{"formula": "rhombohedral RaNi4O8", "sg": "R-3m, #166", "xc": "r2SCAN+U", "maximum magnetic moment on an individual atom [μB]": 1.67, "μ_0M_s [T]": 0.00, "energy by which FM order is favored over the best competing order [meV per magnetic atom]": -2}
{"formula": "Rb2NaLiSrCa3I12", "sg": "C2", "xc": "r2SCAN+rVV10", "magnetic moment per atom [μB per atom]": 0.00}
{"formula": "(100)-oriented orthorhombic ScSn3 surface", "sg": "Cmcm, #63", "xc": "DFT-r2SCAN", "adsorption energy of intact NH3 (r²SCAN) [eV]": -1.26}
{"formula": "(113)-oriented orthorhombic Zr2GaSi3 surface", "sg": "Pmma, #51", "xc": "DFT-r2SCAN", "vacuum work function [eV]": 3.96}
{"formula": "trigonal KSr4P2I3", "sg": "P-3m1, #164", "xc": "DFT-r2SCAN", "ΔH_f [eV atom⁻¹]": -1.67}
{"formula": "orthorhombic Sc2Ni2In", "sg": "Cmmm, #65", "xc": "DFT-r2SCAN", "D_calc [g/cm3]": 6.16, "energy relative to competing phases [meV/atom]": 6, "cohesion energy [eV atom⁻¹]": 4.49, "D(E_F) [per eV per atom]": 0.58}
{"formula": "trigonal KSr2ThCu3Zn", "sg": "P3m1, #156", "xc": "r2SCAN+rVV10", "average volume per atom [A^3/atom]": 31.5}
{"formula": "hexagonal TaMoC2", "sg": "P6_3/mmc, #194", "xc": "DFT-PBEsol", "incompressibility [GPa]": 352}
{"formula": "orthorhombic K2B4N5H", "sg": "Pnma, #62", "xc": "DFT-r2SCAN", "ΔH_f [eV atom⁻¹]": -1.00}
{"formula": "(10-10)-oriented trigonal Sb7Te surface", "sg": "P3m1, #156", "xc": "DFT (LDA)", "surface energy [J/m²]": 0.35}
{"formula": "(113)-oriented orthorhombic Mo9Zn7Al20 surface", "sg": "Fmmm, #69", "xc": "DFT-r2SCAN", "surface energy [J/m²]": 1.97}
{"formula": "orthorhombic La5Os2Si2Sb2O3Br", "sg": "Amm2, #38", "xc": "r2SCAN+rVV10", "average volume per atom [A^3/atom]": 22.0}
{"formula": "monoclinic Ca3WO6 (tricalcium tungstate)", "sg": "P2_1/c, #14", "case": "neutral O vacancy", "xc": "DFT-r2SCAN", "change in net spin moment caused by a single vacancy [μB]": 0.00}
{"formula": "cubic Na8TiAs4", "sg": "Fd-3m, #227", "xc": "DFT-r2SCAN", "shear modulus μ [GPa]": 16, "E-modulus [GPa]": 39}
{"formula": "(101)-oriented monoclinic Hf5O2N5 surface", "sg": "C2/m, #12", "xc": "DFT-r2SCAN", "surface energy [J/m²]": 1.49}
{"formula": "Pd5Pb3", "sg": "C2/c", "xc": "revTPSS", "average volume per atom [A^3/atom]": 18.4}
{"formula": "T12-silicon", "xc": "DFT-r2SCAN", "D_calc [g/cm3]": 2.24, "cohesion energy [eV atom⁻¹]": 4.61, "expt.": "Si (Fd-3m): cohesive energy 456 kJ/mol (heat of atomization); Si (cubic, Fd-3m): density 2.33 g/cm³ (298 K)"}
{"formula": "Sc2TaC3", "sg": "P-3m1", "xc": "DFT-r2SCAN", "average volume per atom [A^3/atom]": 12.0}
{"formula": "MgTe2O5", "sg": "Pbcn", "xc": "DFT-r2SCAN", "remark": "with most of the surface rearranged", "area-averaged γ of the equilibrium crystal shape (ECS) [J/m²]": 0.46, "percentage of total facet area from the dominant form in the equilibrium morphology [%]": 56, "Wulff shape flatness": 1.49, "equilibrium crystal shape (ECS) elongation": 1.07, "degree of sphericity of the equilibrium crystal habit": 0.89, "5 nm particle formation energy [eV atom⁻¹]": -1.546}
{"formula": "cubic LiBeN", "sg": "F-43m, #216", "xc": "DFT-r2SCAN", "D_calc [g/cm3]": 2.44, "energy relative to competing phases [meV/atom]": 168, "cohesion energy [eV atom⁻¹]": 4.22}
{"formula": "Al4AsP3", "sg": "P63mc", "xc": "DFT-r2SCAN", "shear modulus μ [GPa]": 48, "E-modulus [GPa]": 122}
{"formula": "triclinic Lu15ScTi7GeO40", "sg": "P1, #1", "xc": "r2SCANh", "ΔH_f [eV atom⁻¹]": -3.58}
{"formula": "Dy3GaO6", "sg": "Cmc21", "case": "(110) surface", "xc": "DFT-r2SCAN", "surface energy [J/m²]": 1.15}
{"formula": "triclinic Co2Mn3O9", "sg": "P-1, #2", "xc": "r2SCAN+U", "incompressibility [GPa]": 208}
{"formula": "Lu17Ga18ZrO53N", "sg": "P3m1", "xc": "DFT-r2SCAN", "D_calc [g/cm3]": 8.05, "energy relative to competing phases [meV/atom]": 26, "cohesion energy [eV atom⁻¹]": 6.08}
{"formula": "orthorhombic RuOsSi4", "sg": "Cmce, #64", "xc": "DFT-r2SCAN", "magnetic moment per atom [μB per atom]": 0.00}
{"formula": "rhombohedral WBSe2S", "sg": "R3m, #160", "xc": "HSE06+D3", "ΔH_f [eV atom⁻¹]": -0.54}
{"formula": "PbCuO2", "sg": "Imma", "xc": "DFT-HSE06", "ΔH_f [eV atom⁻¹]": -0.84}
{"formula": "NdNiSi", "sg": "P4/nmm", "xc": "r2SCAN+rVV10", "ΔH_f [eV atom⁻¹]": -0.75}
{"formula": "(110)-oriented orthorhombic Cs4KVWO4F8 surface", "sg": "Pmm2, #25", "xc": "DFT-r2SCAN", "surface energy [J/m²]": 0.22}
{"formula": "triclinic MoTe6O6F30", "sg": "P-1, #2", "xc": "DD-r2SCANH with spin-orbit coupling", "calculated E_g [eV]": 6.62}
{"formula": "cubic Zr5Zn4", "sg": "Im-3m, #229", "xc": "DFT-r2SCAN", "ΔH_f [eV atom⁻¹]": -0.23}